Simulation summary

Task: estimate the HSE06 on r2SCAN geometries result for a Zn atom (bonded to 4 O; 3.09 Å from the defect) at interstitial H (charge +1; as a hydroxyl; nearest metals Zn at 2.5 Å, Ga at 2.7 Å, In at 2.8 Å, Zn at 2.9 Å and Zn at 3.0 Å) in underdense amorphous InGaZnO4 of density 5.53 g/cm³ (remark: such values missed their lab check; a learned potential made the glass; the sign means little, as η is near 1).
Answer: C_Q(⁶⁷Zn) 18.8 MHz

Q: What does rev-vdW-DF2 give for an adlayer of IrCp on Ir(111) (1.03 nm² cell) (remark: not checked against measurements)?
A: The adlayer formation energy per adsorbate at 1.0/nm², with bulk Ir, gaseous CH4 and gaseous H2 as reference states is 4.91 eV, the adlayer formation energy per adsorbate at 1.9/nm², with bulk Ir, gaseous CH4 and gaseous H2 as reference states is 5.10 eV, the adlayer formation energy per adsorbate at 2.9/nm², with bulk Ir, gaseous CH4 and gaseous H2 as reference states is 5.18 eV and the adlayer formation energy per adsorbate at 3.9/nm², with bulk Ir, gaseous CH4 and gaseous H2 as reference states is 5.30 eV.

Q: What does PBEsol give for the band of the Hf-N stretch of N bonded to two C and Hf (mixed with the rock of CH3 bonded to C; skeletal bend at N bonded to two C and Hf; 2 modes per cell) at the reacting site after the step Hf(NEtMe)4 → Hf(NEtMe)3* + NEtMe* on Si(100)-p(2×2) (clean, buckled dimers) (1.2 nm² cell) (remark: the product may have lower forms)?
A: The ω_harm (intensity-weighted mean) is 565 cm⁻¹.

Task: estimate the HSE06 result for C on Si's site next to a vacancy of Si in beta-Si3N4 (P63/m) (charge 0, spin 1, about C1 symmetry, nucleus: Si with 4 N at 1.70 to 1.84 Å, 3.02 Å from the atom with the most spin) (remark: the ground state is unsure; the isotropic part lacks core polarization).
Answer: ²⁹Si principal hyperfine coupling constant (smallest in magnitude) 4.64 MHz, ²⁹Si A-tensor principal component of second-largest magnitude 6.28 MHz and largest-magnitude principal component of A(²⁹Si) 6.93 MHz

Q: What does r2SCAN+rVV10 give for an N atom (in C4H10N; bonded to H and C, and to Hf of the surface) of reacted SiH2(NHtBu)2 (split into C4H12NSi (on Hf and O) and C4H10N (on Hf)) on clean (-111)-oriented monoclinic HfO2 surface (coverage 0.76 per nm²) (remark: other products may be lower)?
A: The interatomic distance between bonded N and H atoms is 1.02 Å, the interatomic distance between bonded N and C atoms is 1.47 Å, the d(N–Hf_surf) is 2.09 Å and the vertical distance above the highest heavy atom of the adsorbate-free surface is 0.8 Å.

Task: estimate the HSE06 ΔSCF on r2SCAN geometries result for an O atom (neighbours Ga at 1.87 Å (which has 4 O), In at 2.21 Å (5 O), In at 2.34 Å (5 O), In at 2.52 Å (6 O); 2.53 Å from the defect) at an O vacancy holding one H (charge +1; as H on metal; the missing O was bonded to 2 In, 1 Ga and 1 Zn; nearest metals Zn at 2.0 Å, In at 2.1 Å, Ga at 2.3 Å, In at 2.5 Å and Zn at 3.2 Å) in amorphous oxide with a metal composition of In:Ga:Zn = 3:1:2 (remark: not checked against measurements; a learned potential made the glass; without the cell's charged background, about 0.2 eV higher per unit of positive charge).
Answer: O 1s core-level binding energy shift relative to the O average in the defect-free film 0.40 eV

Q: What does TASK give for near-interfacial V_O in an amorphous Al2O3/InGaZnO4 bilayer, both layers amorphous (5.1 Å into the amorphous Al2O3 from interface 2) (remark: one site in one model; one charge is only metastable; the same calculation in HSE06 missed its lab check)?
A: The (+1/0) charge transition level above the a-InGaZnO4 VBM is 2.49 eV.

Q: What does HSE06 give for N occupying the oxygen site in amorphous 3:1:1 In-Ga-Zn oxide (at an O site originally bonded to Ga at 1.86 Å, Zn at 2.06 Å, In at 2.34 Å, In at 2.48 Å, Fermi level at the conduction band minimum, against ½N2 and ½O2) (remark: a learned potential made the glass; not checked against measurements, and a related check on crystals missed; one site in one model)?
A: The formation energy at charge +1 is 4.68 eV and the formation energy at charge -1 is 4.09 eV.